bixbyite In₂O₃, point defect Nᵢ, charge +2, spin 1/2, about C1 symmetry, nucleus: O with 1 N at 1.34 Å and 2 In at 2.21 to 2.27 Å, 1.34 Å from the atom with the most spin; r²SCAN on HSE06 geometries; CQ(¹⁷O) -10.8 MHz; N↑ − N↓ in the atom's Voronoi cell 0.141 electrons
ZrSiO4 [I41/amd], F on O's site next to P on Si's site, charge -1, spin 1/2, about C1 symmetry, nucleus: O with 1 P at 1.65 Å and 2 Zr at 2.18 to 2.24 Å, 4.21 Å from the atom with the most spin; r²SCAN on HSE06 geometries (remark: this charge is never the stable one); CQ(¹⁷O) -4.73 MHz; N↑ − N↓ in the atom's Voronoi cell 0.016 electrons
zircon-type HfSiO₄, (F_O + V_O) complex, charge -2, spin 1/2, about Cs symmetry, nucleus: O with 1 Si at 1.62 Å and 2 Hf at 2.11 to 2.25 Å, 3.91 Å from the atom with the most spin, mean of 2 alike; PBEsol on HSE06 geometries (remark: the sign means little, as η is near 1); CQ(¹⁷O) 2.35 MHz
monoclinic ZrO₂ [P2₁/c], point defect Ca_Zr, charge -1, spin 1/2, about C1 symmetry, nucleus: O with 3 Zr at 2.04 to 2.18 Å, 2.75 Å from the atom with the most spin; r²SCAN on HSE06 geometries (remark: this charge is never the stable one); CQ(¹⁷O) -1.42 MHz; N↑ − N↓ in the atom's Voronoi cell 0.071 electrons
beta-Ga₂O₃, (C_O + Mg_Ga) complex, charge +2, spin 1/2, on the O site with 3 Ga at a mean 1.91 Å and the Ga site with 6 O at a mean 2.00 Å, about C1 symmetry, nucleus: O with 1 C at 1.37 Å and 2 Ga at 1.94 to 2.19 Å, 1.37 Å from the atom with the most spin; r²SCAN on HSE06 geometries; CQ(¹⁷O) -6.84 MHz; N↑ − N↓ in the atom's Voronoi cell 0.078 electrons
alpha-Al₂O₃ [R-3c], (Hf_Al + Hᵢ) complex, charge +1, spin 1/2, about C1 symmetry, nucleus: O with 4 Al at 1.88 to 2.00 Å and 1 H at 2.03 Å, 2.03 Å from the atom with the most spin, mean of 2 alike; r²SCAN on HSE06 geometries (remark: this charge is never the stable one); CQ(¹⁷O) 1.96 MHz; N↑ − N↓ in the atom's Voronoi cell 0.049 electrons
HfO₂ [Pca2₁], (N_O + Zr_Hf) complex, charge 0, spin 1/2, on the O site with 3 Hf at a mean 2.10 Å, about C1 symmetry, nucleus: O with 1 Zr at 2.04 Å and 2 Hf at 2.13 to 2.16 Å, 2.68 Å from the atom with the most spin; r²SCAN on HSE06 geometries (remark: the electron may be partly the host's own); CQ(¹⁷O) 1.61 MHz; N↑ − N↓ in the atom's Voronoi cell 0.046 electrons
rutile TiO₂, point defect Ag_Ti, charge -2, spin 1/2, about C2h symmetry, nucleus: O with 2 Ti at 1.81 to 1.85 Å and 1 Ag at 2.30 Å, 2.3 Å from the atom with the most spin, mean of 2 alike; DD-PBE0 on HSE06 geometries (remark: the sign means little, as η is near 1); CQ(¹⁷O) 1.06 MHz
hexagonal La₂O₃ [P-3m1], (Hf_La + Hf_La) complex, charge +1, spin 1/2, about C1 symmetry, nucleus: O with 1 Hf at 2.05 Å and 3 La at 2.39 to 2.46 Å, 2.05 Å from the atom with the most spin, mean of 2 alike; hybrid DFT (HSE06) (remark: this charge is never the stable one; the sign means little, as η is near 1); CQ(¹⁷O) 0.60 MHz; asymmetry parameter η 0.94
alpha-quartz SiO₂ [P3₂21], point defect Re_Si, charge +1, spin 1, about C2 symmetry, nucleus: O with 1 Si at 1.66 Å and 1 Re at 1.83 Å, 1.83 Å from the atom with the most spin, mean of 2 alike; r²SCAN on HSE06 geometries; CQ(¹⁷O) -5.30 MHz; N↑ − N↓ in the atom's Voronoi cell 0.170 electrons
tetragonal SrTiO3 [I4/mcm], Mg on Ti's site next to interstitial H, charge 0, spin 1/2, about C1 symmetry, nucleus: O with 2 Ti at 1.95 to 1.98 Å and 3 Sr at 2.61 to 2.77 Å, 2.68 Å from the atom with the most spin; r²SCAN on HSE06 geometries (remark: this charge is never the stable one; some of the distortion may be the host's own); CQ(¹⁷O) -1.29 MHz; N↑ − N↓ in the atom's Voronoi cell 0.067 electrons
alpha-quartz GeO₂ [P3₁21], point defect Al_Ge, charge +1, spin 1, about C2 symmetry, nucleus: O with 2 Ge at 1.72 to 1.76 Å, 2.74 Å from the atom with the most spin, mean of 2 alike; r²SCAN on HSE06 geometries; CQ(¹⁷O) -7.00 MHz; N↑ − N↓ in the atom's Voronoi cell 0.062 electrons